crystal	system	method	maximum retarding force on the recoiling SiI fragment [eV/Å]	upward displacement of the SiI at maximum restoring force [Å]	ejection angle from the surface normal as the SiI clears the surface [°]	in-plane COM kinetic energy of the outgoing SiI as it escapes the surface [eV]	rotation-vibration kinetic energy of the SiI fragment as it breaks free of the surface [eV]	kinetic energy of the substrate when the SiI group clears the surface [eV]
H/Si(111) (initially one H atop each surface Si) with 0.9 × 10¹⁴ cm⁻² of the H replaced by I	recoil ejection of SiI from the surface, recoil: 30.81 eV to whole SiI, direction: outward normal, Si-Si bonds to surface: 3, depth of group's Si below highest atom: 2.49 Å, cell: 1.15 nm², temperature: 0 K, one trajectory	r2SCAN molecular dynamics	4.77	1.23	0	0.00	0.72	0.42